Computed values

Formula, Space group, System, Method, Remark, Result
ZnO, R3m, ε_biax = -1% in the (10-10) plane, Tersoff (force field), -, strain energy E_s 1.369 meV/atom; average in-plane stress (σ_xx + σ_yy)/2 (tensile > 0) -1.745 GPa
rhombohedral double perovskite BiBa2SbO6, -, ε_biax = +0.5% in the (0001) plane, PET-MAD-S 1.6 (machine-learned potential), -, strain energy E_s 0.539 meV/atom; average in-plane stress (σ_xx + σ_yy)/2 (tensile > 0) 1.080 GPa
gupeiite (Fe3Si), -, -1.5% uniaxial deformation along [111], SevenNet-0 (machine-learned potential), -, strain energy E_s 2.151 meV/atom; axial stress under uniaxial loading (tensile positive) -4.278 GPa
delafossite AgInO2, R-3m, "+2.25% shear, axes [1-100] and [11-20]", PBEsol, -, strain energy E_s 1.197 meV/atom; σ_shear 1.104 GPa
Y5CsS8, C2/m, "-3.6% biaxial strain in (001), no Poisson relaxation", PET-OMat-S (machine-learned potential), -, strain energy E_s 26.11 meV/atom; average in-plane stress (σ_xx + σ_yy)/2 (tensile > 0) -4.507 GPa
CdZnFr2As2, P-6m2, "+1.5% biaxial strain in (0001), no Poisson relaxation", r2SCAN, -, strain energy E_s 4.594 meV/atom; average in-plane stress (σ_xx + σ_yy)/2 (tensile > 0) 1.372 GPa
NiAs-type BaO, -, "-3% biaxial strain in (10-10), no Poisson relaxation", LDA, -, strain energy E_s 23.64 meV/atom; average in-plane stress (σ_xx + σ_yy)/2 (tensile > 0) -6.933 GPa
cinnabar CdTe, P3121, "+1.5% shear, axes [11-20] and [1-100]", r2SCAN, -, strain energy E_s 0.413 meV/atom; σ_shear 0.271 GPa
TaNaI6, C2/m, ε_biax = +1% in the (010) plane, PET-MAD-S 1.6+D3(BJ) (machine-learned potential), -, strain energy E_s 0.767 meV/atom; average in-plane stress (σ_xx + σ_yy)/2 (tensile > 0) 0.313 GPa
stannite ZnCu2SiTe4, I-42m, +1.5% uniaxial deformation along [110], PET-MAD-S 1.6 (machine-learned potential), -, strain energy E_s 1.194 meV/atom; axial stress under uniaxial loading (tensile positive) 0.985 GPa
B20 CrSi, -, ε_biax = +3% in the (111) plane, PET-OMAD-S (machine-learned potential), -, strain energy E_s 24.48 meV/atom; average in-plane stress (σ_xx + σ_yy)/2 (tensile > 0) 10.65 GPa
LiNaGeTeO6, R3, ε_biax = -2% in the (0001) plane, PET-MAD-S 1.6 (machine-learned potential), -, strain energy E_s 10.31 meV/atom; average in-plane stress (σ_xx + σ_yy)/2 (tensile > 0) -7.336 GPa
cubic TaKO3, -, "+2% biaxial strain in (110), no Poisson relaxation", r2SCAN, -, strain energy E_s 14.55 meV/atom; average in-plane stress (σ_xx + σ_yy)/2 (tensile > 0) 9.129 GPa
PbGe3C2, P3m1, ε_biax = -1.5% in the (11-20) plane, CHGNet 0.3.0 (machine-learned potential), doubtful: it relaxed to a cell whose proportions differ from the given one's by over 8%, strain energy E_s 2.401 meV/atom; average in-plane stress (σ_xx + σ_yy)/2 (tensile > 0) -1.146 GPa
ZnHgSSe, P3m1, -4.5% biaxial strain in the (10-10) plane, Stillinger-Weber (force field), -, strain energy E_s 35.54 meV/atom; average in-plane stress (σ_xx + σ_yy)/2 (tensile > 0) -5.320 GPa
RhC6N6H3, P-31m, -1.2% biaxial strain in the (0001) plane, r2SCAN, -, strain energy E_s 0.208 meV/atom; average in-plane stress (σ_xx + σ_yy)/2 (tensile > 0) -0.207 GPa
Pd4RhSc5, P4/mmm, ε_biax = -1% in the (100) plane, MACE-MPA-0 (machine-learned potential), -, strain energy E_s 1.421 meV/atom; average in-plane stress (σ_xx + σ_yy)/2 (tensile > 0) -1.264 GPa
Ni5PdFe2, Pbam, ε_biax = -0.5% in the (001) plane, MACE-MPA-0 (machine-learned potential), -, strain energy E_s 0.481 meV/atom; average in-plane stress (σ_xx + σ_yy)/2 (tensile > 0) -1.323 GPa
In6GaBi, P4/mmm, -1.5% biaxial strain in the (100) plane, PBEsol, doubtful, strain energy E_s 1.561 meV/atom
NbAlO4, P21212, ε_biax = +1% in the (100) plane, SevenNet-l3i5 (machine-learned potential), -, strain energy E_s 1.949 meV/atom; average in-plane stress (σ_xx + σ_yy)/2 (tensile > 0) 2.951 GPa
SrNiRuGe2, I-4m2, -0.8% biaxial strain in the (100) plane, PET-OMat-S (machine-learned potential), -, strain energy E_s 0.975 meV/atom; average in-plane stress (σ_xx + σ_yy)/2 (tensile > 0) -1.060 GPa
HfSn2F8, C2/m, "+1.5% biaxial strain in (001), no Poisson relaxation", rev-vdW-DF2, -, strain energy E_s 1.044 meV/atom; average in-plane stress (σ_xx + σ_yy)/2 (tensile > 0) 1.309 GPa
Cd2Pb3S3Te2, R3m, +3% uniaxial deformation along [1-100], PET-MAD-S 1.6 (machine-learned potential), -, strain energy E_s 1.118 meV/atom; axial stress under uniaxial loading (tensile positive) -0.318 GPa
ZrBaAs2, P63/mmc, ε_biax = -1% in the (10-10) plane, PET-MAD-S 1.6 (machine-learned potential), -, strain energy E_s 2.186 meV/atom; average in-plane stress (σ_xx + σ_yy)/2 (tensile > 0) -1.344 GPa